When PdSiS4 in P-1 is calculated with rVV10, the volume is 19 Å³ per atom. We ran HSE on Pd2AuZn3 in P4/mmm and found that its density of states within about 0.2 eV of the Fermi level is 0.210 states/eV per atom.